Simulation summary

We ran HSE06 on rhombohedral KLuO2 (R-3m, rhombohedral) and found that its theoretical lowest direct bandgap is 5.38 eV, its volumetric mass density is 6.65 g/cc and its decomposition energy ΔEd (compound minus competing phases) is -158 meV atom⁻¹.
We ran r²SCAN+rVV10 on orthorhombic Sc4ZrRe2C7 (Cmmm, orthorhombic) and found that its current spin polarization (I_maj − I_min)/(I_maj + I_min) is 0.0 %, its root-mean-square band velocity at EF is 3.62 10⁵ m/s, its ωp,min over all directions is 1.33 eV, its electron mean free path–resistivity product λρ_0 is 25.2 10⁻¹⁶ Ω m², its resistivity × electron MFP, best axis is 16.6 10⁻¹⁶ Ω m² and its ρ0λ along the worst transport axis is 83.4 10⁻¹⁶ Ω m².
When GeP2 (Pa-3) is calculated with r²SCAN, the magnetic moment per atom is 0.00 μ_B/atom.
When orthorhombic TiSeCl (Pmmn, orthorhombic) is calculated with rev-vdW-DF2, the volumetric mass density is 4.27 g/cc, the decomposition energy ΔEd (compound minus competing phases) is 37 meV atom⁻¹ and the electronic DOS g(EF) is 0.60 per eV per atom.